| Formula | Symmetry | System | Functional | Result |
|---|---|---|---|---|
| HfVO₄(010) surface | Pc | t_film = 9.9 Å | PW91 | electron affinity (EA) 4.42 eV |
| Hf₂ZrSe₆ | P3̄1m | ultrathin sheet, number of layers: 2 | PBE+D3(BJ) | calculated direct band gap 1.197 eV |